DFT results

Within transition-state theory on r2SCAN+rVV10, the reaction Si-N + CH3OH → Si-OCH3 + H-N of one molecule with one Si-N bond in a-SiCN:H (39 at.% H, Si<sub>36</sub>N<sub>22</sub>C<sub>28</sub>H<sub>54</sub>) (single representative site, d(Si–N) = 1.72 Å, attacked Si coordination: 2 N + 2 C, leaving N coordination: 3 Si, ∠Si–N–Si = 113° and 121° to the breaking bond) (remark: not checked against measurements; the glass is a bond-switching model; the attacked bond doesn't fully break; no tunnelling or back reaction) is found to have a common logarithm of the preexponential factor A in s⁻¹ (T = 25 °C, zero-point contribution included) of 12.0, a log10 rate coefficient (s⁻¹, molecule already at the bond, 400 °C) of -5.4, a lg r at 400 °C (reaction frequency r per bond in s⁻¹, gas uptake equilibrated at 1 bar) of -8.0, a common logarithm of the preexponential factor A in s⁻¹ (T = 400 °C, zero-point contribution included) of 11.1, a log10 rate coefficient (s⁻¹, molecule already at the bond, 900 °C) of 1.4 and a lg r at 900 °C (reaction frequency r per bond in s⁻¹, gas uptake equilibrated at 1 bar) of -2.7.